According to r2SCAN meta-GGA, an O atom (bonded to 2 Ga and 1 Zn; 3.28 Å from the defect) at interstitial H (charge -1; as H on metal; nearest metals Zn at 1.6 Å, In at 1.9 Å, Zn at 2.5 Å, Ga at 3.5 Å and Ga at 3.5 Å) in amorphous InGaZnO4 (remark: such values missed their lab check; a learned potential made the glass; usually not the lowest form at this charge) has a ¹⁷O NMR quadrupolar coupling parameter C_Q of 3.36 MHz and an electric field gradient asymmetry parameter of 0.29. At the r²SCAN on r²SCAN+rVV10 geometries level, an unsupported 6-cation-layer Hf$_{0.5}$Zr$_{0.5}$O$_{2}$ (101) slab cleaved from the tetragonal P42/nmc phase (indexed on a 3.6 × 3.6 × 5.2 Å cell, Hf and Zr in alternate planes, 1×2 cell, bare, doped with 2 Y for Hf and 1 O vacancy per 90 Å² cell, dopants in the outermost cation layer at the face with the lower vacuum level before doping) (remark: not checked against measurements; the doped film is only metastable) shows a solution energy relative to bixbyite Y$_{2}$O$_{3}$ and monoclinic HfO$_{2}$ of -1.021 eV per Y and a doping-induced change in the work function difference between faces (initially higher vacuum-level face minus initially lower) of 0.38 eV. At the r²SCAN on HSE06 geometries level, the (La$_{\mathrm{Hf}}$–Nb$_{\mathrm{Hf}}$) defect complex in monoclinic HfO$_{2}$ (P2$_{1}$/c, #14) (charge +2, spin 1, about C1 symmetry, nucleus: Nb with 7 O at 1.87 to 2.27 Å, part of the defect, 7.77 Å from the atom with the most spin) shows a Voronoi spin population of the atom of 0.000 electrons. At the HSE06 hybrid DFT level, Al on Zr's site next to a vacancy of O in monoclinic ZrO2 (P21/c) (charge +2, spin 1/2, on the O site with 3 Zr at a mean 2.09 Å, about C1 symmetry, nucleus: Zr with 7 O at 2.04 to 2.30 Å, 4.35 Å from the atom with the most spin) (remark: the isotropic part lacks core polarization) shows a ⁹¹Zr anisotropic hyperfine coupling constant b (A∥ = a + 2b) of -1.66 MHz. At the PBEsol on HSE06 geometries level, the (Mg$_{\mathrm{Al}}$–Si$_{\mathrm{Al}}$) defect complex in α-Al$_{2}$O$_{3}$ (R$\bar{3}$c, #167) (charge +1, spin 1/2, about C1 symmetry, nucleus: Si with 6 O at 1.76 to 1.89 Å, part of the defect, 5.56 Å from the atom with the most spin) (remark: the isotropic part lacks core polarization) shows an A$_{iso}$(²⁹Si) of 0.12 MHz and a ²⁹Si anisotropic hyperfine parameter b (with A∥ = a + 2b) of -0.06 MHz. At the r²SCAN+rVV10 level, initially clean Au(111) after adsorption of 27.5 F atoms per nm² (0.87 nm² cell) (remark: a rebuilt layer, which a real surface needn't reach) shows a broken backbonds per supercell of 52. At the r2SCAN meta-GGA level, interstitial hydrogen near the interface between amorphous HfO$_{2}$ and the underlying amorphous In$_{2}$O$_{3}$ (2.3 Å into the amorphous In2O3 from interface 1, bonded to 1 O at charge +1, bonded to 2 In at charge -1) (remark: one site in one model; one charge is only metastable; includes a wider rearrangement of the stack; its depth differs with its charge; the same calculation in HSE06 missed its lab check) shows an E$_{t}$ − E$_{v}$ (+1/-1), a-In$_{2}$O$_{3}$ of 2.61 eV. At the optB86b-vdW level, an antiparallel bilayer of GaSe-type AlSe on PtSe2 midway between AbC AccA and AbC BaaB stacking (sites lettered from the bottom, anions in capitals, strained to a common lattice) (remark: not checked against measurements) shows an electrostatic potential difference (vacuum above minus vacuum below) of 198.9 mV. According to harmonic transition-state theory on RPBE//rev-vdW-DF2, CH$_{3}$CH(CH$_{3}$)OH* → CH$_{3}$C(CH$_{3}$)OH* + H* on Ru(0001) with 1.3 hfac ligands per nm² preadsorbed (1.59 nm² cell, hfac: hexafluoroacetylacetonate) (remark: may be too fast, as any rise to the separated fragments isn't counted) has a log10 k$_{f}$(200 °C) in s⁻¹ of 0.5, a log10 k$_{f}$(300 °C) in s⁻¹ of 2.6 and a log10 k$_{f}$(400 °C) in s⁻¹ of 4.1. According to r²SCAN+rVV10, the etch step (*Ge)(*GeH)2Ge(CH3) + HCl(g) → (*Ge)(*GeH)GeCl(CH3) + *GeH2 (HCl breaking the Ge-Ge chain bond) on Ge(110), with one H on each top Ge atom (1.36 nm² cell) has a Ge-Cl distance at the transition state (a bond that the reaction forms) of 3.19 Å, a Ge-H distance at the transition state (a bond that the reaction forms) of 1.66 Å, a scissile Cl–H bond length in the transition structure of 2.23 Å, a scissile Ge–Ge bond length in the transition-state geometry of 3.09 Å and a lower bound on the magnitude of the TS imaginary frequency of 235 1/cm. At the HSE06 hybrid DFT level, Ir on Sn's site in rutile SnO2 (P42/mnm) (net spin 1 μB at charge +2 and 2 μB at charge +1) (remark: such energies were too low in their lab check) shows an E$_{em}$ for electron capture at q = +2 (vertical, if radiative) of 1.83 eV and a vertical valence-band-to-defect transition energy, initial charge +2 of 1.03 eV. According to CCSD(T)//ωB97X-D3(BJ), the gas-phase dissociation TaF5(PH3) → TaF5 + PH3 (remark: not checked against measurements) has a bond dissociation energy D_0 of 0.59 eV. At the harmonic transition-state theory on rev-vdW-DF2 level, the elementary step Al(N(CH$_{3}$)$_{2}$)(C5H5)* -> Al(N(CH$_{3}$)$_{2}$)* + C5H5* over Al-terminated NiAl(100) (remark: this method missed its lab check on barriers; an adsorbate's ring lies on the surface, and has nearly left its metal; the saddle is mainly another motion than the bond's breaking) shows a log10 k$_{f}$(200 °C) in s⁻¹ of 2.7, a log10 k$_{f}$(300 °C) in s⁻¹ of 4.7 and a log10 k$_{f}$(400 °C) in s⁻¹ of 6.1. According to HSE06 hybrid DFT, Ga on Si's site next to interstitial Cu in alpha-quartz SiO2 (P3221) (charge -1, spin 1/2, about C1 symmetry, nucleus: Ga with 4 O at 1.77 to 1.85 Å, part of the defect, 2.82 Å from the atom with the most spin) (remark: this charge is never the stable one; the isotropic part lacks core polarization) has a ⁶⁹Ga principal hyperfine coupling constant (smallest in magnitude) of 6.74 MHz, a ⁶⁹Ga A-tensor eigenvalue of intermediate magnitude of 6.80 MHz and a gallium-69 hyperfine parameter along the principal axis of strongest coupling of 7.58 MHz. According to r²SCAN+rVV10 with HSE06 band edges, the point defect Zn$_{\mathrm{i}}$ in Al$_{4}$Sb$_{3}$As (P$\bar{4}$3m, #215) (an ordered alloy) (remark: a lower state may be missing) has a 0–0 transition energy for hole capture starting from charge state 0 of 0.77 eV, a structural relaxation energy after a defect of charge 0 captures a hole of 0.05 eV and a FWHM at 300 K of the luminescence from hole capture by a centre of charge 0 of 0.12 eV. According to LAK + defect scattering theory, an additional atom of titanium in Al$_{3}$Ti (I4/mmm, #139) (having taken the site of one Al, which it pushed off, D022 structure) (remark: not checked against measurements; a host atom left its site as it relaxed) has a Tr(Δρ$_{0}$)/(3c) (c → 0) of 31.8 μΩ cm per at.%.